Compound & Symmetry & System & Functional & Remark & Arrhenius barrier E$_{act}$ for F diffusion at a vacancy fraction of 2% on F sites, by MD with a universal ML force field [eV] \\
\hline
K2CuF5 & P4/mmm & element: F, temperature: 600, vacancies: 2 & PET-OMat, by classical dynamics & - & 0.47 \\
potassium actinium fluoride (KAcF$_{4}$) & P4/mmm, tetragonal & element: F, temperature: 800, vacancies: 2 & PET-MAD, by classical dynamics & the mean slope of a curved Arrhenius plot & 0.75 \\
zinc nickel fluoride (ZnNi$_{2}$F$_{6}$) & P$\bar{3}$1m, trigonal & element: F, temperature: 800, vacancies: 2 & PET-OMat, by classical dynamics & - & 0.57 \\